the gas-phase dissociative ionization e⁻ + SbCl2(SMe) → SbCl2⁺ + SMe + 2 e⁻ by ωB97M-V//ωB97X-D3(BJ) (remark: not checked against measurements) → thermochemical onset at 0 K 10.82 eV
gas-phase DEA channel Ca(allyl) + e⁻ → allyl⁻ + Ca by CCSD(T)//ωB97X-D3(BJ) (remark: not checked against measurements) → thermochemical onset at 0 K 1.06 eV
Cl⁻ + SbO⁺ ion-pair channel of gas-phase SbOCl under electron impact by r2SCAN-D4//ωB97X-D3(BJ) (remark: not checked against measurements) → thermochemical onset at 0 K 8.12 eV
gas-phase dissociative electron attachment e⁻ + SiCl(NMe2)3 → Si(NMe2)3 + Cl⁻ by ωB97M-V//ωB97X-D3(BJ) (remark: not checked against measurements) → thermochemical onset at 0 K 1.63 eV